First-principles data

PBEsol predicts that MgSb$_{4}$O$_{8}$ (#2) has a strong-absorption onset (α = 10 μm⁻¹) of 2.231 eV, an optical reflectance for 589 nm light of 28.56 %, a refractive index at 589 nm of 3.276, an imaginary part of the refractive index at 589 nm of 0.242, a refractive index at 193 nm of 1.773 and an imaginary part of the refractive index at 193 nm of 1.440.

MACE-MPA-0 (machine-learned potential) predicts that Mn$_{3}$N (#187) has a V/N of 9.9 Å^3/atom.

PBEsol predicts that Fe$_{4}$PtNi (#65) (remark: without LO-TO splitting) has a highest-frequency Γ mode without LO–TO splitting of 297 cm^-1.

HSE06 gives V$_{2}$Ni$_{12}$Si$_{7}$ (#147) a calculated VBM–CBM gap of 0.00 eV.

MACE-MPA-0 (machine-learned potential) predicts that Ru2CuAl6 (C2/c) has a shear sound speed (polycrystalline) of 2.661 km/s and a Debye temperature (elastic) of 348.3 K.

PET-MAD-S 1.6 (machine-learned potential) predicts that La3Au3AsP2H3 (R3) has a VRH shear modulus G of 34.70 GPa, a VRH-averaged elastic modulus E of 91.21 GPa, a single-crystal elastic constant C11 of 152.2 GPa, a single-crystal elastic constant C12 of 70.22 GPa, a single-crystal elastic constant C13 of 52.95 GPa and a single-crystal elastic constant C33 of 101.4 GPa.

r2SCAN gives Ru$_{5}$Au (#123) a mean density of states in a window of roughly ±0.2 eV centred on E$_{F}$ of 1.065 states/eV per atom, a VRH shear modulus G of 138.1 GPa, a VRH-averaged elastic modulus E of 355.3 GPa, a single-crystal elastic constant C11 of 525.6 GPa, a single-crystal elastic constant C12 of 117.3 GPa and a single-crystal elastic constant C13 of 206.2 GPa.

r2SCAN gives SrMg2InGe (I4mm) (at 3 GPa) a V/N of 24.0 Å^3/atom.

PBEsol gives Zn$_{3}$InAlSe$_{6}$ (#146) (under biaxial strain of +3% in the (0001) plane) a strong-absorption onset (α = 10 μm⁻¹) of 2.673 eV, an optical reflectance for 589 nm light of 26.41 %, a refractive index at 589 nm of 3.097, an imaginary part of the refractive index at 589 nm of 0.221, a refractive index at 193 nm of 1.934 and an imaginary part of the refractive index at 193 nm of 2.258.

r2SCAN predicts that SrYF$_{5}$ (#123) has a formation energy per atom of -4.37 eV per atom.

r2SCAN predicts that Cd$_{2}$Hg$_{2}$Se$_{3}$S (#6) has a median optical transition energy of 3.605 eV.

WC gives Mg$_{2}$LaSbO$_{6}$ (#146) (remark: doubtful: it includes the strain energy of another functional's geometry) a formation energy per atom of -2.47 eV per atom.

LDA gives In$_{2}$GaPBi$_{2}$ (#119) a V/N of 30.4 Å^3/atom.

SevenNet-l3i5 (machine-learned potential) gives Na2Ta2Se3S (P3m1) (+2% biaxial strain in the (0001) plane, other dimensions held) an energy relative to the unstrained structure of 9.141 meV atom⁻¹ and a mean in-plane stress σ$_{∥}$ (positive = tensile) of 3.526 GPa.

LDA predicts that Sn2VMo2S10 (P-3m1) has a mean density of states in a window of roughly ±0.4 eV centred on E$_{F}$ of 0.448 states/eV per atom, a spin polarization ratio near the Fermi energy of 29.51 % and a maximum local spin moment of 1.379 μB.

TASK gives Pb$_{2}$ZrSnO$_{6}$ (#123) a strong-absorption onset (α = 10 μm⁻¹) of 4.814 eV, an optical reflectance for 589 nm light of 14.80 %, a refractive index at 589 nm of 2.251, an imaginary part of the refractive index at 589 nm of 0.000, a refractive index at 193 nm of 2.328 and an imaginary part of the refractive index at 193 nm of 1.252.

PET-OMAD-S (machine-learned potential) gives Rb$_{2}$HCl (#123) a VRH shear modulus G of 8.93 GPa, a VRH-averaged elastic modulus E of 22.14 GPa, a single-crystal elastic constant C11 of 25.31 GPa, a single-crystal elastic constant C12 of 12.63 GPa, a single-crystal elastic constant C13 of 4.03 GPa and a single-crystal elastic constant C33 of 35.64 GPa.

LDA predicts that MgZn$_{3}$S$_{3}$Te (#156) has a m$_{h}$* (harmonic average over directions) of 0.296 m_0.

HLE17 gives K$_{3}$Na$_{2}$AuO$_{2}$Te (#115) (under biaxial strain of -2% in the (001) plane) a calculated VBM–CBM gap of 2.69 eV.

r2SCAN predicts that LaIn2BiSe4 (P2/m) (-1.2% biaxial strain in the (010) plane) has an a of 7.396 Å, a cell parameter along the b axis of 4.364 Å, a c of 7.865 Å, a theoretical density of 6.159 g cm⁻³, a mean NN distance of 3.043 Å and a shortest bond length from In to its first coordination sphere of 3.202 Å.

PBEsol gives Ca$_{3}$WO$_{6}$ (#225) a calculated E$_{g}$ (direct) of 2.816 eV.

r2SCAN+D3(BJ) predicts that Li3GaN2 (Ia-3) (-3% biaxial strain in the (110) plane, other dimensions held) has an average high-frequency dielectric constant of 4.629 and a n$_{avg}$ (long-wavelength limit, mean over directions) of 2.152.

N12 predicts that Nb$_{3}$CAs (#63) (at the lattice parameters of V$_{3}$CAs) has a mean density of states in a window of roughly ±0.2 eV centred on E$_{F}$ of 0.412 states/eV per atom.

r2SCAN predicts that LuNi$_{4}$Ga$_{2}$Al (#166) (+1% biaxial strain in (10$\bar{1}$0), no Poisson relaxation) has a mean density of states in a window of roughly ±0.2 eV centred on E$_{F}$ of 0.447 states/eV per atom, an energy relative to the unstrained structure of 2.401 meV atom⁻¹ and a mean in-plane stress σ$_{∥}$ (positive = tensile) of 2.738 GPa.

r2SCAN+SOC gives Au$_{8}$Zn$_{3}$ (#12) a mean density of states in a window of roughly ±0.4 eV centred on E$_{F}$ of 0.255 states/eV per atom.

r2SCAN gives Rh (-1.2% axial strain in the [111] direction) an a of 3.791 Å, a theoretical density of 12.55 g cm⁻³, a mean NN distance of 2.668 Å, a shortest bond length from Rh to its first coordination sphere of 2.668 Å, a maximum first-shell bond length around rhodium of 2.694 Å and an average strain perpendicular to the loading direction of 0.260 %. Measurements on unstrained Rh (cubic close packed, Fm-3m) find a = 3.8 Å (electrolytically deposited). Measurements on unstrained Rh (fcc, Fm-3m) find a density of 12.5 g/cm³ (298 K).

HSEsol predicts that 4H-Ge (P63/mmc) (+3% uniaxial strain along [0001], other dimensions held) has a calculated VBM–CBM gap of 0.29 eV.

PBEsol gives Ti$_{2}$Cu$_{2}$Co$_{2}$ZnAl (#115) (at the lattice parameters of Ti$_{2}$Ir$_{2}$Co$_{2}$ZnAl) a K$_{0}$ of 140 GPa.

PBEsol predicts that Pu3Pb (P4mm) has a calculated VBM–CBM gap of 0.00 eV.

r2SCAN predicts that Cr$_{2}$Co$_{3}$ (#139) (remark: doubtful) has a net spin moment of 0.55 μ_B/atom.

TM predicts that CrB-type TaB has a formation energy per atom of -0.91 eV per atom.

PET-OMAD-S (machine-learned potential) predicts that YCuSTe (#166) (remark: doubtful: it includes the strain energy of another functional's geometry) has a formation energy per atom of -1.15 eV per atom.